compound, symmetry, case, functional, remark, result
ZnMg8N6, #193, free carriers (electrons), r2SCAN+SOC, -, "S (900 K, doping 1e+18 cm⁻³) -431 uV/K; S (900 K, doping 1e+19 cm⁻³) -239 uV/K; S (900 K, doping 1e+20 cm⁻³) -89 uV/K"
WV3Se8, #8, -, r2SCAN+U+rVV10 and PBEsol+U, signs depend on the cell's orientation, piezoelectric constant d11 3.1 pC/N; piezoelectric constant d12 0.0 pC/N; piezoelectric constant d13 -1.1 pC/N; piezoelectric constant d15 1.0 pC/N; piezoelectric constant d24 -11.8 pC/N; piezoelectric constant d26 3.2 pC/N
VLiSi2O6 pyroxene, -, -, r2SCAN+U and HSE06, -, low-frequency dielectric constant 9
Mn2GeSe4 olivine, -, at 600 K, r²SCAN, -, 50% thermal conductivity accumulation frequency at 100 nm grain size 40 cm^-1; 90% thermal conductivity accumulation frequency at 100 nm grain size 98 cm^-1
NdTlS2, #166, -, r2SCAN+rVV10 and r2SCAN, -, frequency of the strongest IR mode 171 cm^-1; integrated intensity of the strongest infrared absorption band 1384 km/mol; summed IR intensity ΣI_IR 2043 km/mol; highest polar longitudinal optical phonon frequency 279 cm^-1
CdMg2TeSe2, #36, -, r2SCAN+rVV10, -, "rms displacement of Te along the a axis at 298 K 0.120 Å; root-mean-square displacement of tellurium atoms along b at 298 K 0.127 Å; u_rms,∥c(Te, 298 K) 0.132 Å; rms displacement of Se along the a axis at 298 K 0.122 Å; root-mean-square displacement of selenium atoms along b at 298 K 0.119 Å; u_rms,∥c(Se, 298 K) 0.123 Å"
Ta2Nb3Mo2, R-3m, -, PBEsol+SOC, -, ω_p (E ∥ a) 6.5 eV; plasma energy along the c axis 6.1 eV
U3LiO8, #38, at 300 K, r2SCAN+U, -, 50% thermal conductivity accumulation frequency at 100 nm grain size 75 cm^-1; 90% thermal conductivity accumulation frequency at 100 nm grain size 210 cm^-1